Simulation summary

With DFT (r2SCAN), we obtain for hexagonal In<sub>3</sub>Ni<sub>2</sub>Ti<sub>3</sub> [P-62m] an unscreened Drude plasma frequency ħω_p of 2.97 eV, a lowest of the three principal unscreened plasma energies of 1.92 eV, a lowest plasmon frequency of 14.08 eV, a Q<sub>LSP</sub> (−ε′/ε″) at 633 nm of 0.05, a solar absorptance of an opaque sample of 43 % and a daylight transmittance of a 10 nm film of 23 %. Calculations on monoclinic GaZnNi<sub>4</sub> [C2/m] with DFT (r2SCAN) yield an unscreened Drude plasma frequency ħω_p of 5.26 eV, a lowest of the three principal unscreened plasma energies of 5.00 eV, a lowest plasmon frequency of 16.23 eV, a Q<sub>LSP</sub> (−ε′/ε″) at 633 nm of 0.51, a solar absorptance of an opaque sample of 37 % and a daylight transmittance of a 10 nm film of 34 %. With DFT (r2SCAN), we obtain for tetragonal AgSb<sub>2</sub>As [P4mm] an unscreened Drude plasma frequency ħω_p of 6.37 eV, a lowest of the three principal unscreened plasma energies of 5.39 eV, a lowest plasmon frequency of 15.49 eV, a Q<sub>LSP</sub> (−ε′/ε″) at 633 nm of 1.0, a solar absorptance of an opaque sample of 19 % and a daylight transmittance of a 10 nm film of 19 %. With DFT (r2SCAN), we obtain for hexagonal Ga<sub>9</sub>InZn<sub>2</sub> [P6/mmm] an unscreened Drude plasma frequency ħω_p of 7.92 eV, a lowest plasmon frequency of 13.11 eV, a Q<sub>LSP</sub> (−ε′/ε″) at 633 nm of 1.5, a solar absorptance of an opaque sample of 13 %, a daylight transmittance of a 10 nm film of 10 % and a width of the hyperbolic region of 0.00 eV. With DFT (r2SCAN), we obtain for trigonal AlNi<sub>4</sub>La<sub>2</sub>Si [P-3m1] an unscreened Drude plasma frequency ħω_p of 4.40 eV, a lowest of the three principal unscreened plasma energies of 2.91 eV, a lowest plasmon frequency of 12.67 eV, a Q<sub>LSP</sub> (−ε′/ε″) at 633 nm of 0.28, a solar absorptance of an opaque sample of 41 % and a daylight transmittance of a 10 nm film of 32 %. Calculations on orthorhombic Pd<sub>2</sub>Ru<sub>3</sub>Nb<sub>3</sub> [Pmmm] with DFT (r2SCAN) yield an unscreened Drude plasma frequency ħω_p of 5.17 eV, a lowest of the three principal unscreened plasma energies of 4.52 eV, a lowest plasmon frequency of 9.73 eV, a Q<sub>LSP</sub> (−ε′/ε″) at 633 nm of 0.01, a solar absorptance of an opaque sample of 34 % and a daylight transmittance of a 10 nm film of 12 %. With r2SCAN+rVV10, we obtain for orthorhombic SnNaCs<sub>2</sub>Sb<sub>2</sub> [Ibam] an unscreened Drude plasma frequency ħω_p of 1.78 eV, a lowest of the three principal unscreened plasma energies of 0.24 eV, a lowest plasmon frequency of 0.79 eV, an interband absorption onset energy of 1.22 eV, a width of the transparent region above the plasmon frequency of 0.42 eV and a solar absorptance of an opaque sample of 66 %. With DFT (r2SCAN), we obtain for tetragonal Zn<sub>2</sub>CuPt<sub>2</sub>Ti<sub>2</sub>Mg [P-4m2] an unscreened Drude plasma frequency ħω_p of 2.75 eV, a lowest of the three principal unscreened plasma energies of 2.70 eV, a lowest plasmon frequency of 14.21 eV, a solar absorptance of an opaque sample of 48 %, a daylight transmittance of a 10 nm film of 19 % and a width of the hyperbolic region of 0.00 eV. Calculations on PdTeI [P42/mmc] with r2SCAN+rVV10 yield an unscreened Drude plasma frequency ħω_p of 4.01 eV, a lowest of the three principal unscreened plasma energies of 1.26 eV, a lowest plasmon frequency of 3.64 eV, a width of the transparent region above the plasmon frequency of 0.00 eV, a solar absorptance of an opaque sample of 46 % and a daylight transmittance of a 10 nm film of 31 %. Calculations on Ba3CaCu [Pm-3m] with DFT (r2SCAN) yield an unscreened Drude plasma frequency ħω_p of 2.36 eV, a lowest plasmon frequency of 6.91 eV, a Q<sub>LSP</sub> (−ε′/ε″) at 633 nm of 1.3, a solar absorptance of an opaque sample of 36 %, a daylight transmittance of a 10 nm film of 62 % and an absorptive part ε<sub>2</sub> of the interband dielectric function averaged from 800 to 2500 nm of 31. Calculations on orthorhombic PtFe<sub>5</sub> [Cmmm] with DFT (r2SCAN) yield an unscreened Drude plasma frequency ħω_p of 6.27 eV, a lowest of the three principal unscreened plasma energies of 6.14 eV, a Q<sub>LSP</sub> (−ε′/ε″) at 633 nm of 0.28, a solar absorptance of an opaque sample of 35 %, a daylight transmittance of a 10 nm film of 25 % and a width of the hyperbolic region of 0.00 eV. Calculations on tetragonal InMoZr<sub>2</sub> [P4/mmm] with DFT (r2SCAN) yield an unscreened Drude plasma frequency ħω_p of 3.89 eV, a lowest of the three principal unscreened plasma energies of 3.29 eV, a lowest plasmon frequency of 16.09 eV, a solar absorptance of an opaque sample of 46 %, a daylight transmittance of a 10 nm film of 19 % and a width of the hyperbolic region of 0.00 eV. With DFT (r2SCAN), we obtain for tetragonal FeMn<sub>2</sub> [I4/mmm] an unscreened Drude plasma frequency ħω_p of 3.42 eV, a lowest of the three principal unscreened plasma energies of 3.35 eV, a lowest plasmon frequency of 10.93 eV, a Q<sub>LSP</sub> (−ε′/ε″) at 633 nm of 0.47, a solar absorptance of an opaque sample of 39 % and a daylight transmittance of a 10 nm film of 27 %. Calculations on orthorhombic NiZr<sub>3</sub>P<sub>2</sub> [Pnma] with DFT (r2SCAN) yield an unscreened Drude plasma frequency ħω_p of 2.72 eV, a lowest of the three principal unscreened plasma energies of 1.87 eV, a lowest plasmon frequency of 18.65 eV, a solar absorptance of an opaque sample of 48 %, a daylight transmittance of a 10 nm film of 25 % and a width of the hyperbolic region of 0.00 eV. With DFT (r2SCAN), we obtain for tetragonal Cu<sub>3</sub>Zr<sub>4</sub>As<sub>8</sub> [P-4m2] an unscreened Drude plasma frequency ħω_p of 4.30 eV, a lowest of the three principal unscreened plasma energies of 1.67 eV, a lowest plasmon frequency of 18.29 eV, a solar absorptance of an opaque sample of 43 %, a daylight transmittance of a 10 nm film of 22 % and a width of the hyperbolic region of 0.00 eV. Calculations on orthorhombic Sn<sub>4</sub>Pt<sub>2</sub>CaSr [Amm2] with DFT (r2SCAN) yield an unscreened Drude plasma frequency ħω_p of 4.56 eV, a lowest of the three principal unscreened plasma energies of 4.30 eV, a lowest plasmon frequency of 13.00 eV, a solar absorptance of an opaque sample of 45 %, a daylight transmittance of a 10 nm film of 27 % and a width of the hyperbolic region of 0.00 eV. Calculations on trigonal Sn<sub>6</sub>NiSr<sub>2</sub> [P-3m1] with DFT (r2SCAN) yield an unscreened Drude plasma frequency ħω_p of 4.54 eV, a lowest of the three principal unscreened plasma energies of 4.03 eV, a lowest plasmon frequency of 12.80 eV, a Q<sub>LSP</sub> (−ε′/ε″) at 633 nm of 0.34, a solar absorptance of an opaque sample of 35 % and a daylight transmittance of a 10 nm film of 21 %. With DFT (r2SCAN), we obtain for LaRu2Zn3 [P6/mmm] an unscreened Drude plasma frequency ħω_p of 4.05 eV, a lowest of the three principal unscreened plasma energies of 2.86 eV, a lowest plasmon frequency of 6.19 eV, a Q<sub>LSP</sub> (−ε′/ε″) at 633 nm of 0.66, a solar absorptance of an opaque sample of 32 % and a daylight transmittance of a 10 nm film of 26 %. With DFT (r2SCAN), we obtain for rhombohedral GaAg<sub>2</sub>Sr<sub>4</sub> [R-3m] an unscreened Drude plasma frequency ħω_p of 2.66 eV, a lowest plasmon frequency of 7.25 eV, a Q<sub>LSP</sub> (−ε′/ε″) at 633 nm of 1.2, a solar absorptance of an opaque sample of 37 %, a daylight transmittance of a 10 nm film of 53 % and a width of the hyperbolic region of 0.00 eV. Calculations on Nb3Ru [Fm-3m] with DFT (r2SCAN) yield an unscreened Drude plasma frequency ħω_p of 5.91 eV, a lowest plasmon frequency of 10.92 eV, a Q<sub>LSP</sub> (−ε′/ε″) at 633 nm of 0.31, a solar absorptance of an opaque sample of 30 %, a daylight transmittance of a 10 nm film of 13 % and an absorptive part ε<sub>2</sub> of the interband dielectric function averaged from 800 to 2500 nm of 70. Calculations on tetragonal ZnIrZr<sub>4</sub> [I422] with DFT (r2SCAN) yield an unscreened Drude plasma frequency ħω_p of 2.59 eV, a lowest of the three principal unscreened plasma energies of 2.15 eV, a lowest plasmon frequency of 16.34 eV, a Q<sub>LSP</sub> (−ε′/ε″) at 633 nm of 0.27, a solar absorptance of an opaque sample of 36 % and a daylight transmittance of a 10 nm film of 24 %. Calculations on monoclinic GaCuPd [C2/m] with DFT (r2SCAN) yield an unscreened Drude plasma frequency ħω_p of 6.98 eV, a lowest of the three principal unscreened plasma energies of 5.70 eV, a lowest plasmon frequency of 14.25 eV, a Q<sub>LSP</sub> (−ε′/ε″) at 633 nm of 0.51, a solar absorptance of an opaque sample of 32 % and a daylight transmittance of a 10 nm film of 36 %. With DFT (r2SCAN), we obtain for hexagonal AlCuSm [P-62m] an unscreened Drude plasma frequency ħω_p of 3.04 eV, a lowest of the three principal unscreened plasma energies of 2.65 eV, a lowest plasmon frequency of 13.98 eV, a solar absorptance of an opaque sample of 43 %, a daylight transmittance of a 10 nm film of 22 % and a width of the hyperbolic region of 0.00 eV. Calculations on La6RuGa2 [P-62m] with DFT (r2SCAN) yield an unscreened Drude plasma frequency ħω_p of 2.31 eV, a lowest plasmon frequency of 11.66 eV, a solar absorptance of an opaque sample of 38 %, a daylight transmittance of a 10 nm film of 18 %, a width of the hyperbolic region of 0.00 eV and an absorptive part ε<sub>2</sub> of the interband dielectric function averaged from 800 to 2500 nm of 47.